Gd2MnAlO6 in R-3, at 4 GPa
functional: GGA-PBE
lattice parameter a: 5.419 Å
unit-cell parameter c: 12.86 Å
density: 7.498 g/cc
average nearest-neighbour interatomic distance: 1.984 Å
minimum first-shell distance around Al: 1.899 Å
first-shell Al bond distance (max.): 1.899 Å